Simulation summary

According to r2SCAN+rVV10, without spin-orbit coupling, averaged at 300 K, over all directions, monoclinic ZnBe4Se5 (P21) has a mean hole mass of 0.85 mₑ.

At the HSE06 hybrid DFT level, rhombohedral NaIrS2 (R-3m) shows a calculated band gap of 2.17 eV.

At the r2SCAN meta-GGA level, the (010) surface of Ca2As2O7 (P21) shows a surface energy of 0.67 J/m².

At the r2SCAN+rVV10 level, tetragonal Hg2ZnGeTe4 (I-42m) shows a formation energy of -0.11 eV per atom.

At the HSE06 hybrid DFT level, monoclinic W2Se3S (Cm) shows a calculated least direct gap of 1.97 eV and a calculated band gap with spin-orbit coupling of 1.55 eV.

According to r2SCAN meta-GGA, rhombohedral KNbO2 (R3m) has a volume of 12.7 Å³ per atom.

According to r2SCAN+rVV10, the (11-1) monoclinic Ag11GaMoAs3Se16 surface (Pm) (remark: perhaps lowered by a distortion) has a surface energy of 0.37 J/m².

According to r2SCAN meta-GGA, Pd6Se (P4/mmm) (face: (0 0 1)) has a surface energy of the lowest termination of (001) of 0.27 J/m² and a work function of the lowest termination of (001) of 4.80 eV.

At the HSEsol level, tetragonal Ag4PbMg7Ga4Se16 (P-4) shows a magnetic moment of 0.00 μB per atom.

According to r2SCAN meta-GGA, orthorhombic SrCaCoAlO5 (P212121) has a formation energy of -2.69 eV per atom.

According to HSE06 hybrid DFT, monoclinic Li2TbYTe4 (P2/m) (remark: 4f levels left out) has a calculated least direct gap of 1.01 eV and a calculated band gap with spin-orbit coupling of 0.75 eV.

According to HSE06, as a correction to r2SCAN+rVV10, the (100) orthorhombic W3Mo2O15 surface (Pnma) has an ionisation energy by HSE06 of 8.77 eV and an electron affinity by HSE06 of 6.02 eV.

At the r2SCAN meta-GGA level, Ta2W4Mo3 (I4mm) shows a volume of 16.2 Å³ per atom.

According to r2SCAN meta-GGA, the (010) monoclinic SrY4Si3O13 surface (P21/m) has a surface energy of 1.17 J/m².

According to HSE06 hybrid DFT, cubic Na3Al2(PO4)3 (Ia-3d) has a calculated least direct gap of 7.61 eV.

According to r2SCAN meta-GGA, hexagonal Pt2SbTe (P-6m2) has a magnetic moment of 0.00 μB per atom.

According to HSE06 hybrid DFT, triclinic La4RuW5O24 (P1) has a formation energy of -2.50 eV per atom.

At the RPBE level, the (010) surface of Ca3CrN3 (Cmcm) shows an adsorption energy of N by RPBE of -0.95 eV.

According to r2SCAN+rVV10, the (301) tetragonal AgCu9Be5Si5Te20 surface (I-4) (remark: perhaps lowered by a distortion) has a surface energy of 0.61 J/m².

According to r2SCAN meta-GGA, olivine-type CaMgGeO4 has a formation energy of -2.69 eV per atom.

According to r2SCAN meta-GGA, NaTl2Ba(BO3)3 (R3) has a formation energy of -2.08 eV per atom.

At the r2SCAN meta-GGA level, tetragonal BaTi10Tc8Ge2 (P4/nmm) shows a density of 6.95 g/cm³, an energy above competing phases of 13 meV/atom, a cohesive energy of 5.66 eV/atom and a states at Fermi level of 0.73 per eV per atom.

According to r2SCAN meta-GGA, orthorhombic BeAlGeN3 (Cmc21) has a formation energy of -1.01 eV per atom.

At the LDA against the same mixture relaxed again level, NbV3O10 (P21) (compare: mixture) shows an energy in LDA above the mixture of its competing phases of 19 meV per atom.

According to r2SCAN meta-GGA, trigonal TaNb2AuC2S (P3m1) has a volume of 14.3 Å³ per atom.

According to r2SCAN meta-GGA, the (101) tetragonal SrLa2Co2ThO8 surface (P4/mmm) has a surface energy of 1.00 J/m².

According to r2SCAN meta-GGA, orthorhombic Hf3CBi (Cmcm) has a volume of 18.8 Å³ per atom.

At the HSE06 hybrid DFT level, triclinic In2Ga7AlAs10 (P1) shows a calculated least direct gap of 1.32 eV.

At the r2SCAN meta-GGA level, Ir2Si (P63/mmc) (no spin) shows a formation energy of -0.32 eV per atom.

At the r2SCAN meta-GGA level, monoclinic LiLaYTaO6 (Pc) shows a shear modulus of 56 GPa and a Young's modulus of 144 GPa.

At the r2SCAN+rVV10, with faces that a learned potential relaxed and DFT didn't level, rhombohedral In2Ti3Cl8 (R3m) shows a formation energy of a 5 nm particle, from slabs that a learned potential relaxed and DFT didn't of -1.503 eV per atom.

At the r2SCAN+U level, orthorhombic europium molybdate (Pba2) shows a bulk modulus of 41 GPa.